Calculated properties

| compound | case | method | remark | PE vs. resting slab + distant projectile [eV] |
|---|---|---|---|---|
| uncovered ($\bar{1}$11) face of HfO$_{2}$ in the monoclinic phase | one impact of a neutral 50 eV Ne atom, incident along the normal, aimed at a point 0.1 Å from the highest Hf atom, on a line that passes 1.69 Å from O at the top and 0.10 Å from Hf 0.9 Å below the top, slab at 0 K, at the moment of the greatest force on the projectile | PBEsol on r2SCAN geometries | not checked against measurements; the pseudopotentials make the closest collision's repulsion too high; one trajectory, not a mean | 44.39 |